Calculated properties

bare Ru(0001), reaction RuO4 → RuO3* + O* at a full inhibitor layer of (dimethylamino)trimethylsilane (bound by SiMe3(NMe2) → SiC5H14N* + ½ H2; 1.9 per nm²), 1.57 nm² cell, gas at 10 Pa by transition-state theory on optB88-vdW//r2SCAN+rVV10 (remark: not checked against measurements; from a constrained structure, not a true saddle; its electronic state is in doubt; the inhibitors move aside, over an unknown barrier; with estimated vibrations) => log10(k_−1/s⁻¹) for the reverse step at 250 °C 10.7
NbB2 in P6/mmm, ruthenium interstitial migration by r2SCAN meta-GGA => magnetic moment of Ru in the lowest-energy state 0.0 μB, relaxation volume in the lowest-energy state 23.5 Å³, shortest Ru-B distance in the lowest-energy state 1.99 Å
WF6 on fluorinated m-HfO2(001) (7.6 bridging F/nm²), molecularly adsorbed at 0.95 per nm² by r2SCAN+rVV10 (remark: one of several forms of this termination; the surface is metastable, as it has a lower form) => surface deformation energy 1.66 eV, adsorbate deformation energy 3.25 eV, ΔE_int of the deformed adsorbate and slab -6.46 eV, E_ads,nl (nonlocal dispersion part of the adsorption energy) -0.53 eV
uncovered (111) face of CoSi2 with a terminal silicon–cobalt–silicon trilayer, O atom (bonded to C, and to Si of the surface) of intact adsorbed HCOOH, surface coverage 0.91 nm⁻² by r2SCAN ΔSCF on r2SCAN+rVV10 geometries (remark: not checked against measurements; at best metastable, as a reacted form is lower) => ΔBE(O 1s) vs. O bonded to C in HCOOH(g) (adsorbate-free surface work function Φ added) -0.46 eV, O 1s CLS in the initial-state approximation, relative to O bonded to C in gas-phase HCOOH, after addition of the adsorbate-free slab's work function 3.11 eV, electronic relaxation part of the work-function-corrected oxygen 1s XPS shift vs. O attached to C in HCOOH vapour (Φ of the adsorbate-free surface added) -3.57 eV
anatase TiO2 with 2 Lu for Ti and 1 O vacancy in 8 formula units, lowest arrangement found, stress-free, space group P1, the ideal anatase cell's axes a ≤ b, single domain at 0 K and fixed strain by DFT (PBEsol) (remark: the same calculation in r2SCAN+rVV10 missed its lab check; the anatase cell is probably only metastable; the anatase cell is partly reconstructed) => mean static dielectric constant ε0 20.3, total (electronic + ionic) dielectric constant along a 16.7, static relative permittivity along the b axis 23.4, static dielectric constant along c 20.7
hydroxylated m-ZrO2(-111) surface (4.5 bridging OH/nm²), tetrakis(dimethylamido)hafnium adsorbed on a full inhibitor layer of trimethoxy(propyl)silane (bound by Si(nPr)(OMe)3 + H* → SiC5H13O2* + CH4O; 2.3 per nm²), cell footprint 1.33 nm² by HSE06-D3(BJ)//r2SCAN+rVV10 (remark: not checked against measurements; includes a rearrangement of the surface) => molecular adsorption energy, E(surface + molecule) − E(surface) − E(molecule) -0.76 eV
gaseous Hf(NH2), name: amidohafnium by binary-encounter-Bethe (BEB) theory on Hartree-Fock orbitals with an ωB97M-V threshold (remark: not checked against measurements; its ionization threshold is unsure; Hartree-Fock's electronic state may differ from DFT's) => total electron-impact ionization cross section at 8 eV 0.895 Å², total electron-impact ionization cross section at 10 eV 2.26 Å², total electron-impact ionization cross section at 12 eV 3.44 Å², total electron-impact ionization cross section at 15 eV 4.88 Å², total electron-impact ionization cross section at 20 eV 6.64 Å², total electron-impact ionization cross section at 30 eV 8.37 Å²
the gas-phase reaction CH3C(CH2)OH → CH2CCH2 + H2O by rev-vdW-DF2//PBE0-D3(BJ) (remark: not checked against measurements) => enthalpy of reaction at 298 K 116.8 kJ mol⁻¹